Calculated properties

- Ca₂CoIr₃ (space group R3̄m): DFT (r2SCAN) shear elastic modulus 52.3 GPa, modulus of elasticity in tension 141 GPa, Ranganathan–Ostoja-Starzewski anisotropy index 0.85
- VCrB₃ (space group Cmcm): r2SCAN with spin–orbit coupling Cr orbital magnetic moment (spin quantization axis along [0 −0.04 1]) -0.012 Bohr magnetons, μ_orb of Cr (spins ∥ a) -0.007 Bohr magnetons
- pyrochlore Gd₂Ti₂O₇, inner-shell 3d5/2 electrons of Gd atoms: hybrid DFT (HSE06) electron binding energy with the valence band edge Ev taken as zero 1179.96 eV
- SrY₈ (space group Fmmm): DFT (r2SCAN) number of electrons per f.u. not assigned to any atom 0.74
- ZrIrPdGa (space group I4̄m2): DFT (r2SCAN) electric field gradient Vzz at Ir -12.7 ×10²¹ V/m², quadrupole asymmetry parameter for iridium 0.00
- InAs/In₀.₁₈₇₅Al₀.₀₆₂₅Ga₀.₇₅As₀.₃₇₅Sb₀.₆₂₅ interface on a (001) InAs substrate: HSE06 with spin–orbit coupling conduction band lineup (In₀.₁₈₇₅Al₀.₀₆₂₅Ga₀.₇₅As₀.₃₇₅Sb₀.₆₂₅ measured from InAs) 0.560 eV, computed energy gap of In₀.₁₈₇₅Al₀.₀₆₂₅Ga₀.₇₅As₀.₃₇₅Sb₀.₆₂₅ 0.423 eV
- AgCu₂PS₄ (space group I4̄2m), p-type conduction: HSE06 with spin–orbit coupling maximum power factor per unit relaxation time (PF/τ) at 300 K 46 ×10¹⁰ W/(m K² s), maximum power factor per unit relaxation time (PF/τ) at 600 K 77 ×10¹⁰ W/(m K² s), maximum power factor per unit relaxation time (PF/τ) at 900 K 86 ×10¹⁰ W/(m K² s)
- MnNi₄Si (space group C2/m): r2SCAN with spin–orbit coupling MCA constant 0.52 MJ/m³, magnetic anisotropy energy (MAE) 0.21 meV per magnetic atom
- Cs3NaV2Cl9 (space group C2/m): hybrid DFT (HSE06) computed direct band gap 0.54 eV
- MnCu₃Au₄ (space group Pmma): r2SCAN with spin–orbit coupling MCA constant 0.64 MJ/m³, magnetic anisotropy energy (MAE) 0.48 meV per magnetic atom, anisotropy field 3.8 T
- PdPtAg₂ (space group R3m): DFT (r2SCAN) electric field gradient Vzz at Pt -3.01 ×10²¹ V/m², quadrupole asymmetry parameter for platinum 0.00
- Ba₂P (space group Pnnm): r2SCAN+rVV10 intraband plasma frequency 0.43 eV, Fermi velocity vF (rms) 2.30 ×10⁵ m/s, ρ0λ product 688 ×10⁻¹⁶ Ω m², lowest Drude plasma frequency 0.20 eV, maximum plasma frequency 0.68 eV, product of bulk resistivity and mean free path (ρ0λ) along the optimal axis 301 ×10⁻¹⁶ Ω m²
- La₄CoIr (space group Cmmm): DFT (r2SCAN) electric field gradient Vzz at Ir -19.0 ×10²¹ V/m², quadrupole asymmetry parameter for iridium 0.44
- Sr₂AuGeSi₂ (space group Fmmm): DFT (r2SCAN) electric field gradient Vzz at Au 35.9 ×10²¹ V/m², quadrupole asymmetry parameter for gold 0.37, magnitude of e²qQ/h at the Au site 475 MHz, Au NQR frequency ν_NQR (highest line) 243 MHz
- BaAuZnGe₂ (space group I4̄m2): DFT (r2SCAN) C12 34.2 GPa, C44 15.2 GPa
- TlAuZrSe₃ (space group P2₁/m): r2SCAN+rVV10 electric field gradient Vzz at Au -7.98 ×10²¹ V/m², quadrupole asymmetry parameter for gold 0.41, magnitude of e²qQ/h at the Au site 106 MHz, Au NQR frequency ν_NQR (highest line) 54.2 MHz
- Cr(O₂)F₂ (space group C2/m): r2SCAN+rVV10 intralayer electron effective mass 1.1 m0, electron DOS mass mde 4.9 m0, effective DOS Nc (T = 300 K) 2.7e+20 cm^-3, separation between the lowest conduction band and the next one of the same spin 1.71 eV, effective mass of holes 1.1 m0, in-plane hole effective mass 0.72 m0
- ZnInON (space group Pca21): GW (G₀W₀@r2SCAN) computed band gap Eg 1.38 eV
- Ti₂FeAu (space group P4/mmm): r2SCAN with spin–orbit coupling MCA constant 0.82 MJ/m³, magnetic anisotropy energy (MAE) 0.31 meV per magnetic atom
- y-Y₂Si₂O₇, oxygen self-interstitial: r2SCAN with HSE06 band edges charge-state transition level (2+/+) referenced to the VBM 0.16 eV
- Ca₂Au₂Al₃ (space group C2/m): DFT (r2SCAN) electric field gradient Vzz at Au -10.9 ×10²¹ V/m², quadrupole asymmetry parameter for gold 0.33
- Zr₄CoIr (space group I422): DFT (r2SCAN) electric field gradient Vzz at Ir -17.3 ×10²¹ V/m², quadrupole asymmetry parameter for iridium 0.02, magnitude of e²qQ/h at the Ir site 341 MHz, Ir NQR frequency ν_NQR (highest line) 171 MHz
- TbBi₂O₄Br (space group P4/mmm), bismuth on the terbium site, at the allowed chemical potentials that minimize its formation energy: r2SCAN with HSE06 band edges (remark: further charges may be stable) energy of formation for net charge +1 with the electron chemical potential at the VBM -0.51 eV, energy of formation for net charge 0 with the electron chemical potential at the VBM 0.07 eV
- AgScS₂ (space group P3̄m1): r2SCAN with spin–orbit coupling (remark: The undoped crystal's own electrons and holes change the coefficient by 10 μV/K or more up to 10¹⁸ per cm³ at 900 K, and the second set's often at heavier doping and lower temperature too. Those values hang on the gap, and on giving electrons and holes the same relaxation time. r2SCAN usually makes a gap too narrow. HSE06 gives these bands a gap of 1.91 eV) undoped Seebeck coefficient α at 600 K (scattering rate ∝ DOS) 68 μV/K, undoped Seebeck coefficient α at 900 K (scattering rate ∝ DOS) -59 μV/K